- SiC (space group P63mc), As on C's site at the double Shockley stacking fault (6,2) on (0001), 4H polytype, Zhdanov numbers counted towards the Si face, charge +1, relative to its cubic site in the bulk on the polar fault's lower-energy side: PBEsol on rescaled r2SCAN geometries (VASP) (remark: not checked against measurements; uncertain by about 0.01 eV from the potential step across the fault) site energy ΔE in a cubic stacking environment, 0.9 Å from the centre of the planar defect towards the cation-terminated face 0.184 eV, relative energy of the site in a cubic-stacked layer 1.6 Å from the fault centre towards the anion-terminated face 0.119 eV, relative energy of the site in a cubic-stacked layer 4.1 Å from the fault centre towards the anion-terminated face 0.014 eV
- gallium monoarsenide (space group F-43m, cubic), interstitial He atom at a coherent twin interface on the (111) plane, a rotation twin, charge 0, relative to its lowest site in the bulk: PBEsol on rescaled r2SCAN geometries (VASP) (remark: not checked against measurements) relative energy of the site coordinated by 3 Ga and 3 As atoms, 0.1 Å from the fault centre towards the anion-terminated face -0.176 eV
- germanium (space group Fd-3m, cubic), interstitial He atom at a coherent twin interface on the (111) plane, charge q = 0, vs. its ground-state bulk site: PBEsol on rescaled r2SCAN geometries (VASP) (remark: not checked against measurements) site energy at 0.0 Å from the fault center with 6 Ge neighbors -0.246 eV